Calculated properties

Compound; Symmetry; Case; Method; Remark; Result
gas-phase reaction BCl2(OtBu) → BCl2(OH) + Me2C=CH2; -; -; transition-state theory on r²SCAN-D4//PBE0-D3(BJ); not checked against measurements; "log10 of the high-pressure-limit unimolecular rate constant k∞ in s⁻¹ at 200 °C -4.5; log10 of the high-pressure-limit unimolecular rate constant k∞ in s⁻¹ at 300 °C -1.2; log10 of the high-pressure-limit unimolecular rate constant k∞ in s⁻¹ at 400 °C 1.2"
alpha-molybdenum(IV) telluride; -; P in an interstitial position (P_i); r²SCAN+rVV10 with HSE06 band edges; "a lower state may be missing; a charge may not be stable"; "ε(+/-) − Ev 1.07 eV; Ec − ε(+/-) 0.11 eV"
the transition state of the gas-phase abstraction ZrCl4 + SiH3 → ZrCl3 + SiH3Cl; -; doublet path; ωB97X-D3(BJ); -; "magnitude of ν_imag 122 cm^-1; r_Zr–Si (extra reactant–reactant bond) 2.81 Å; Zr-Si Mayer bond order (extra bond between the reactants) 0.53; sum of Hirshfeld atomic charges Σq over the fragment from reactant 1 -0.12 e; sum of atomic spin populations over the first reactant 0.63"
alpha-quartz SiO2; P3221; Ga on Si's site next to interstitial H, net spin 1 μB at charge -1 and 0 μB at charge -2, in a metastable form at charge -1; DFT-r2SCAN; "one charge is never the lowest (negative U); the pair isn't bound at some charges"; "mass-weighted lattice relaxation ΔQ between the -1 and -2 charge states 4.26 amu^½ Å; max. atomic displacement, -1/-2 0.68 Å"
V_Ru at the Al-terminated (111) surface of CsCl-type RuAl; -; bulk-truncated surface, most stable termination; PBEsol + transition-state theory with r²SCAN vibrations; "the same calculation in r2SCAN missed its lab check on pure metals' adatoms; this ideal face wouldn't be stable in equilibrium; uses lower magnetic states in which it wasn't relaxed"; log10 of the defect diffusion coefficient in cm²/s at 300 °C -21.6
polar orthorhombic (Pca21) HfO2 with W on 12.5% of the cation sites and compensating vacancies on 6.25% of the cation sites; -; stress-free, one quasi-random Hf26W4O64 cell, single domain, axis 1 the long one and 3 along the polarization as counted from fluorite; DFT (LDA); not checked against measurements; "stress-form piezoelectric constant (e33) -1.76 C/m2; stress-form piezoelectric constant (e31) -2.59 C/m2; stress-form piezoelectric constant (e32) -2.31 C/m2; stress-form piezoelectric constant (e15) -0.37 C/m2; stress-form piezoelectric constant (e24) 0.63 C/m2"
amorphous In-Zn oxide (In:Zn = 1:1); -; Zn atom (bonded to 4 O at 1.90 to 2.09 Å), defect-free, quenched sample 1; r²SCAN with semicore states; "such values missed their lab check; a learned potential made the glass; the sign means little, as η is near 1"; ⁶⁷Zn C_Q -31.5 MHz
monoclinic P21/c HfO2; -; -1% biaxial strain relative to the polar phase's (011) plane, lowest-energy orientation for this phase; DFT-r2SCAN; not checked against measurements; "shortest pseudocubic lattice parameter 5.108 Å; middle pseudocubic lattice parameter 5.194 Å; longest pseudocubic axis 5.391 Å"